Calculated properties

## monoclinic Y<sub>4</sub>N<sub>2</sub>Se<sub>2</sub>S (C2/m), electron transport
HSE06+SOC results
thermoelectric power at 600 K and a carrier density of 1e+18 cm⁻³: -642 uV/K
thermoelectric power at 600 K and a carrier density of 1e+19 cm⁻³: -444 uV/K
thermoelectric power at 600 K and a carrier density of 1e+20 cm⁻³: -245 uV/K
thermoelectric power at 600 K and a carrier density of 1e+21 cm⁻³: -57 uV/K

## orthorhombic Cd<sub>2</sub>ZnTe<sub>2</sub>Se (Cmc2<sub>1</sub>), hole carriers
HSE06+SOC results
thermoelectric power at 600 K and a carrier density of 1e+18 cm⁻³: 547 uV/K
thermoelectric power at 600 K and a carrier density of 1e+19 cm⁻³: 354 uV/K
thermoelectric power at 600 K and a carrier density of 1e+20 cm⁻³: 187 uV/K
thermoelectric power at 600 K and a carrier density of 1e+21 cm⁻³: 60 uV/K

## orthorhombic Sr<sub>2</sub>ZnAsP (Cmc2<sub>1</sub>), electron transport
HSE06+SOC results
thermoelectric power at 600 K and a carrier density of 1e+18 cm⁻³: -471 uV/K
thermoelectric power at 600 K and a carrier density of 1e+19 cm⁻³: -285 uV/K
thermoelectric power at 600 K and a carrier density of 1e+20 cm⁻³: -136 uV/K
thermoelectric power at 600 K and a carrier density of 1e+21 cm⁻³: -61 uV/K

## triclinic CaB<sub>2</sub>O(OH)<sub>6</sub>·2H<sub>2</sub>O (P-1), hole carriers
r2SCAN+SOC results
remark: The holes are so heavy that they may hop rather than move in bands, which the calculation assumes
thermoelectric power at 600 K and a carrier density of 1e+18 cm⁻³: 790 uV/K
thermoelectric power at 600 K and a carrier density of 1e+19 cm⁻³: 591 uV/K
thermoelectric power at 600 K and a carrier density of 1e+20 cm⁻³: 393 uV/K
thermoelectric power at 600 K and a carrier density of 1e+21 cm⁻³: 194 uV/K

## monoclinic Sc<sub>3</sub>IrC<sub>4</sub> (C2/m), hole carriers
r2SCAN+SOC results
remark: The undoped crystal's own electrons and holes change the coefficient by 10 μV/K or more up to 10²¹ per cm³ at 300 K, up to 10²¹ at 600 K and up to 10²¹ at 900 K, and the second set's often at heavier doping and lower temperature too. Those values hang on the overlap, and on giving electrons and holes the same relaxation time. r2SCAN can close a real gap
thermoelectric power at 600 K and a carrier density of 1e+18 cm⁻³: 20 uV/K
thermoelectric power at 600 K and a carrier density of 1e+19 cm⁻³: 21 uV/K
thermoelectric power at 600 K and a carrier density of 1e+20 cm⁻³: 23 uV/K
thermoelectric power at 600 K and a carrier density of 1e+21 cm⁻³: 38 uV/K

## tetragonal Pr<sub>2</sub>O<sub>2</sub>Te (I4/mmm), hole carriers
DFT-HSE06 results
thermoelectric power at 600 K and a carrier density of 1e+18 cm⁻³: 708 uV/K
thermoelectric power at 600 K and a carrier density of 1e+19 cm⁻³: 510 uV/K
thermoelectric power at 600 K and a carrier density of 1e+20 cm⁻³: 314 uV/K
thermoelectric power at 600 K and a carrier density of 1e+21 cm⁻³: 131 uV/K

## tetragonal Ga<sub>2</sub>S<sub>3</sub> (I4<sub>1</sub>md), hole carriers
r2SCAN+SOC results
thermoelectric power at 600 K and a carrier density of 1e+18 cm⁻³: 700 uV/K
thermoelectric power at 600 K and a carrier density of 1e+19 cm⁻³: 502 uV/K
thermoelectric power at 600 K and a carrier density of 1e+20 cm⁻³: 307 uV/K
thermoelectric power at 600 K and a carrier density of 1e+21 cm⁻³: 130 uV/K

## LuVO4 (Cmcm), electrons
HSE06+SOC results
thermoelectric power at 600 K and a carrier density of 1e+18 cm⁻³: -625 uV/K
thermoelectric power at 600 K and a carrier density of 1e+19 cm⁻³: -427 uV/K
thermoelectric power at 600 K and a carrier density of 1e+20 cm⁻³: -236 uV/K
thermoelectric power at 600 K and a carrier density of 1e+21 cm⁻³: -90 uV/K

## triclinic C<sub>6</sub>H<sub>12</sub>CaO<sub>14</sub>P<sub>2</sub> (P-1), hole carriers
HSE06+SOC results
remark: The holes are so heavy that they may hop rather than move in bands, which the calculation assumes
thermoelectric power at 600 K and a carrier density of 1e+18 cm⁻³: 806 uV/K
thermoelectric power at 600 K and a carrier density of 1e+19 cm⁻³: 608 uV/K
thermoelectric power at 600 K and a carrier density of 1e+20 cm⁻³: 409 uV/K
thermoelectric power at 600 K and a carrier density of 1e+21 cm⁻³: 205 uV/K

## triclinic C<sub>6</sub>H<sub>10</sub>N<sub>3</sub>O<sub>6</sub>PZn (P-1), hole carriers
r2SCAN+SOC results
remark: The holes are so heavy that they may hop rather than move in bands, which the calculation assumes
thermoelectric power at 600 K and a carrier density of 1e+18 cm⁻³: 758 uV/K
thermoelectric power at 600 K and a carrier density of 1e+19 cm⁻³: 560 uV/K
thermoelectric power at 600 K and a carrier density of 1e+20 cm⁻³: 361 uV/K
thermoelectric power at 600 K and a carrier density of 1e+21 cm⁻³: 155 uV/K

## Ba3W2O9 (R-3c), electrons
HSE06+SOC results
thermoelectric power at 600 K and a carrier density of 1e+18 cm⁻³: -769 uV/K
thermoelectric power at 600 K and a carrier density of 1e+19 cm⁻³: -571 uV/K
thermoelectric power at 600 K and a carrier density of 1e+20 cm⁻³: -372 uV/K
thermoelectric power at 600 K and a carrier density of 1e+21 cm⁻³: -171 uV/K

## monoclinic Pb<sub>3</sub>Zr<sub>2</sub>TiO<sub>9</sub> (Cm), electron transport
HSE06+SOC results
thermoelectric power at 600 K and a carrier density of 1e+18 cm⁻³: -582 uV/K
thermoelectric power at 600 K and a carrier density of 1e+19 cm⁻³: -385 uV/K
thermoelectric power at 600 K and a carrier density of 1e+20 cm⁻³: -198 uV/K
thermoelectric power at 600 K and a carrier density of 1e+21 cm⁻³: -58 uV/K